crystal  system  theory  remark  result
GaN  pair made of a vacancy on the nitrogen sublattice and carbon replacing gallium  DFT (r2SCAN)  C_Ga–v_N can rearrange into a lower defect  transition level above valence band (+4/+2) -0.12 eV; transition level above valence band (+2/+1) 1.70 eV; transition level above valence band (+1/0) 2.57 eV
kieserite (MgSO₄·H₂O)  vacancy on the oxygen sublattice, at (0, 0.88, 0.25) on a 4e lattice site  DD-RSH-CAM  further charges may be stable  transition level above valence band (+2/0) 4.46 eV; transition level below conduction band (+2/0) 6.34 eV